Crystal	Symmetry	Case	Method	Remark	Result
rhombohedral Ge2 Hf2 Ni1 Pt1	R3m	-	TPSS	-	volume 17.9 Å³ per atom
Be2Cd2STe3	Pmm2	-	PBEsol	-	hole mass (harmonic mean over directions) 0.263 m_e; shear modulus (Hill average) 22.17 GPa; Young's modulus (Hill average) 58.60 GPa; Poisson's ratio (Hill average) 0.322; longitudinal speed of sound in a polycrystal 3.958 km/s
tetragonal Mo1 Ta5 Ti2	I4/mmm	-	PET-OMAD-S (machine-learned potential)	-	formation energy -0.01 eV per atom
orthorhombic Au1 La2 Si1	Amm2	-	SevenNet-0 (machine-learned potential)	-	lowest optical phonon at the zone centre (negative if imaginary) 57.77 cm⁻¹
tetragonal Cl5 Cu1 Fr2	P4/mmm	-	PBEsol	-	density of states within about 0.2 eV of the Fermi level 0.503 states/eV per atom; spin polarisation near the Fermi level 46.87 %; shear modulus (Hill average) 6.68 GPa; Young's modulus (Hill average) 16.95 GPa; elastic constant C11 19.52 GPa; elastic constant C12 3.43 GPa
triclinic Bi2 S6 Sb1 Sc1	P1	+2.4% uniaxial deformation along [001], cell otherwise fixed	DD-RSH-CAM	-	calculated smallest direct gap 2.629 eV
tetragonal ordered Mg$_{0.25}$Cd$_{0.75}$S	I-42m	-	PET-MAD-S 1.6 (machine-learned potential)	-	volume 24.6 Å³ per atom
trigonal Mg2 N2 Sr1	P-3m1	-	r2SCAN0	-	calculated band gap 4.06 eV
tetragonal Ga1 Ti1 W2	P4/mmm	-	r2SCAN	-	density 12.99 g/cm³; mean distance to the nearest neighbour 2.688 Å; lattice constant a 3.801 Å; lattice constant c 4.294 Å; mean distance from the W site to its 12 nearest neighbours 2.808 Å
monoclinic As1 Cs1 S2	Cm	-	RPA@r2SCAN	doubtful: it includes the strain energy of another functional's geometry	formation energy -0.63 eV per atom
tetragonal ordered Mg$_{0.4}$Hg$_{0.6}$Te	I-4m2	-	HSE06	-	calculated smallest direct gap 1.046 eV
monoclinic Al2 Ga1 N2 Sb1	P2$_1$	-	LDA	-	volume 14.5 Å³ per atom